First-principles data

r2SCAN+SOC gives Ru₂PtAg (space group R3m) a density of states N(E) averaged over approximately E_F ± 0.2 eV of 0.825 states/eV per atom and an avg. Fermi velocity v_F of 4.848 10⁵ m/s.
PBEsol gives a (10-10) film of Nb2IrAl3 (about 9 Å thick (on the ordered crystal's own axes), with Cu for the outermost Al) a density of states N(E) averaged over approximately E_F ± 0.2 eV of 0.481 states/eV per atom.
r²SCAN predicts that the (001) LaNiGe₂ surface (space group Pnma) (5.2 Å thick film) (remark: doubtful) has a density of states N(E) averaged over approximately E_F ± 0.2 eV of 0.448 states/eV per atom.
r2SCAN+rVV10 gives the (100) surface of HfRuNiSi2 (space group I-4m2) (7.6 Å film) a density of states N(E) averaged over approximately E_F ± 0.2 eV of 0.624 states/eV per atom.